Computed values

crystal; method; remark; result
25.9° [111] asymmetric tilt grain boundary (-9 16 -7)/(-1 1 0) in fcc Cu; PBEsol + Landauer transport; "the same calculation in r2SCAN missed its lab check; a form of nearly equal energy has another resistance"; "specific resistance 0.174 fΩ m²; mean electron reflection probability (incident from the (-9 16 -7) grain) 15.0 %; mean electron reflection probability (incident from the (-1 1 0) grain) 18.3 %; Landauer conductance per area 0.9601 ×10¹⁵ S/m²"
breakdown of CHCCHCCCHCO already adsorbed on ruthenium (10-11) into CHCCHCCCH* and CO*; harmonic transition-state theory on optB88-vdW//rev-vdW-DF2; the same calculation in rev-vdW-DF2 missed its lab check on barriers; "log10 of the forward rate constant in s⁻¹ (200 °C) 3.4; log10 of the forward rate constant in s⁻¹ (300 °C) 5.2; log10 of the forward rate constant in s⁻¹ (400 °C) 6.4; log10 of the backward rate constant in s⁻¹ (300 °C, per site at unit coverages) 0.4"